We ran TASK on the (1 1 0) surface plane of SnAgSb (F-43m) (9.5 Å thin film) and found that its work function Φ is 4.36 eV.
We ran DFT-PBEsol on the (11-20) surface plane of SnInY4C2 (P-6m2) (5.4 Å thin film) and found that its work function Φ is 3.04 eV.
We ran r²SCAN+SOC on the (11-20) surface plane of NbHfCN (P3m1) (6.2 Å thin film) and found that its work function Φ is 3.96 eV.
We ran DFT-PBEsol on the (1 0 1) surface plane of AuScBa (P4/nmm) (12.1 Å thin film) and found that its work function Φ is 3.14 eV.
We ran DFT-HSE06 on the (11-20) surface plane of Mo4W3Nb2 (P-3m1) (4.5 Å thin film) and found that its work function Φ is 4.41 eV.
When the (0 1 0) surface plane of MoTiHf2N2 (Amm2) (3.7 Å thin film) is calculated with DFT-PBEsol, the work function Φ is 3.81 eV.
When a sheet of HfTi2VSe8 is calculated with DFT-PBEsol, the work function Φ is 5.36 eV.
When the (11-20) surface plane of CuPt2Co (R-3m) (13.4 Å thin film) is calculated with BEEF-vdW, the work function Φ is 5.00 eV.
We ran DFT-r2SCAN on the (11-20) surface of AuAg (P-6m2) (7.1 Å film) and found that its work function Φ is 4.67 eV.
When the (1 0 0) surface plane of CoRhRu (I4mm) (9.2 Å thin film) is calculated with BEEF-vdW, the work function Φ is 4.76 eV.
We ran DFT-r2SCAN on the (0 0 1) surface plane of AlTi8 (I4/mmm) (7.9 Å thin film) and found that its work function Φ is 3.91 eV.
When the (010) surface of Ti6O (Cmmm) (8.1 Å film) is calculated with BEEF-vdW, the work function Φ is 3.66 eV.
We ran optB86b-vdW on a 2D sheet of SnW2TaS8 (Cm) (thickness of 2 layers) and found that its work function Φ is 5.97 eV.
We ran DFT-r2SCAN on a 2D sheet of CrV3Se8 (R-3m) (1L nanosheet) and found that its work function Φ is 5.54 eV.
We ran DFT-PBEsol on the (11-20) surface plane of LaSr2Te3 (P-3m1) (9.2 Å thin film) and found that its work function Φ is 2.90 eV.
We ran DFT-HSE06 on a (110) film of Y2PtIn (about 10 Å thick (on the ordered crystal's own axes), with Ga for the outermost In) (remark: doubtful: this k-mesh is coarse for a metal) and found that its work function Φ is 3.34 eV.
When the (0 1 0) surface plane of Cu3AgRu2 (Amm2) (5.0 Å thin film) is calculated with HISS, the work function Φ is 4.56 eV.
When the (10-10) surface of Ni3Al (P63/mmc) (8.7 Å film) is calculated with DFT (LDA) (remark: doubtful), the work function Φ is 4.83 eV.
We ran AM05 on a slab model of the (110) surface of MgCa4Sr (~8 Å thick, indexed on the ordered crystal's axes, outermost Ca replaced by Cd) and found that its work function Φ is 2.27 eV.
We ran HISS on the (1 0 0) surface plane of GaRhSr (P4/nmm) (17.4 Å thin film) and found that its work function Φ is 2.73 eV.
We ran DFT (LDA) on a (110) film of MgZrZn2 (about 12 Å thick, with Hf for the outermost Mg) and found that its work function Φ is 3.85 eV.
When the (0 0 1) surface plane of TaTiGe (I4/mmm) (21.2 Å thin film) is calculated with DFT-HSE06, the work function Φ is 3.64 eV.
When the (100) surface of SrMgSn (Pnma) (4.0 Å film) is calculated with SCAN+rVV10, the work function Φ is 3.22 eV.
We ran DFT (LDA) on the (001) surface of PtBiSb (P213) (9.9 Å film) and found that its work function Φ is 4.66 eV.